Simulation summary

La2Rh4AuAs3 (space group P-4m2), neutral Rh vacancy (site 3 of 3), 30-atom cell by HSE06 -> average DOS within approximately ±0.4 eV of the Fermi level 0.415 states/eV per atom
Pd5Sn7 (space group I4mm), As substituting for Sn (site 2 of 3), 1 in 21 by HSEsol -> average DOS within approximately ±0.4 eV of the Fermi level 0.305 states/eV per atom
Ca2Zn7In (space group P-4m2), Ni substituting for Zn (site 3 of 5), 14.3% Ni by r2SCAN -> average DOS within approximately ±0.4 eV of the Fermi level 0.488 states/eV per atom
Zr2Te (space group C2/m, #12), neutral antisite Zr on the Te sublattice (site 2 of 2), 36-atom supercell by HSE06 -> average DOS within approximately ±0.4 eV of the Fermi level 0.592 states/eV per atom
ScRh3Si7 (space group R-3c, #167), Ga substitutional on Si (9-fold site), 1 in every 28 substituted by vdW-DF3-opt1 -> average DOS within approximately ±0.4 eV of the Fermi level 0.124 states/eV per atom
Ti6ZnTe2 (space group P-62m), neutral Ti vacancy (11-fold site), 27-atom cell by r2SCAN -> average DOS within approximately ±0.4 eV of the Fermi level 0.744 states/eV per atom
ordered HfS0.5Se1.25Te0.25 (space group P3m1, #156), neutral antisite Se on the S sublattice (site 2 of 2), 48-atom supercell by HSEsol -> average DOS within approximately ±0.4 eV of the Fermi level 0.103 states/eV per atom
LaCo (space group P6_3/mmc, #194), Ir substitutional on Co, 1 in every 16 substituted by r2SCAN -> average DOS within approximately ±0.4 eV of the Fermi level 0.598 states/eV per atom, spin polarization near EF 11.28 %, maximum local spin moment 1.147 μB
Fe2NiZnN (space group P4/mmm), neutral Ni vacancy, 30-atom cell by HSE06 -> average DOS within approximately ±0.4 eV of the Fermi level 0.215 states/eV per atom, spin polarization near EF -44.43 %, total magnetic moment per cell 31.38 μB, maximum local spin moment 2.745 μB
Mg3AuN (space group Pm-3m), neutral Au vacancy, 40-atom cell by PBEsol -> average DOS within approximately ±0.4 eV of the Fermi level 0.314 states/eV per atom
Yb5Ag3 (space group Fmmm, #69), Hf substitutional on Yb (9-fold site), 1 in every 20 substituted by HSE06 (remark: doubtful) -> average DOS within approximately ±0.4 eV of the Fermi level 0.558 states/eV per atom
Si5C (space group Cmc2_1, #36) by GFN1-xTB (tight binding) -> average DOS within approximately ±0.4 eV of the Fermi level 0.137 states/eV per atom
WMo3 (space group Pm-3n) by r2SCAN -> average DOS within approximately ±0.4 eV of the Fermi level 0.551 states/eV per atom
Ca2Au3Zn4Sn (space group P-4m2, #115) by r2SCAN -> average DOS within approximately ±0.4 eV of the Fermi level 0.382 states/eV per atom
WC-type molybdenum monocarbide, Cr substitutional on Mo, 1 in every 18 substituted by HSE06 -> average DOS within approximately ±0.4 eV of the Fermi level 0.176 states/eV per atom
Li3MgO (space group R-3m, #166) by vdW-DF2 -> average DOS within approximately ±0.4 eV of the Fermi level 0.412 states/eV per atom
Y8GaTe4S3 (space group R-3m, #166) by PBEsol -> average DOS within approximately ±0.4 eV of the Fermi level 0.386 states/eV per atom
PdPt3Ge2 (space group Pmc2_1, #26), neutral missing Pt atom (site 3 of 3), 24-atom supercell by HSE06 -> average DOS within approximately ±0.4 eV of the Fermi level 0.160 states/eV per atom
C15 TmAl2, Y substitutional on Tm, 1 in every 8 substituted by PBEsol -> average DOS within approximately ±0.4 eV of the Fermi level 2.483 states/eV per atom, spin polarization near EF -77.66 %, total magnetic moment per cell 9.117 μB, maximum local spin moment 1.320 μB
G-phase MnAl12, Ag substitutional on Mn, 1 in every 4 substituted by r2SCAN -> average DOS within approximately ±0.4 eV of the Fermi level 0.309 states/eV per atom
ordered PdIn0.5Ga0.5 (space group P4/mmm, #123), Cd substitutional on In, 1 in every 8 substituted by HSE06 -> average DOS within approximately ±0.4 eV of the Fermi level 0.263 states/eV per atom
Ir4Ga3Al (space group P4/mmm), neutral Al-on-Ga antisite (site 2 of 2), 32-atom cell by r2SCAN+SOC -> average DOS within approximately ±0.4 eV of the Fermi level 0.297 states/eV per atom
Ag3Br2Cl2 (space group P-1, #2), S substitutional on Br, 1 in every 10 substituted by r2SCAN -> average DOS within approximately ±0.4 eV of the Fermi level 0.465 states/eV per atom
Sc2ZrPd (space group P4/mmm, #123), neutral antisite Pd on the Zr sublattice, 32-atom supercell by r2SCAN -> average DOS within approximately ±0.4 eV of the Fermi level 0.972 states/eV per atom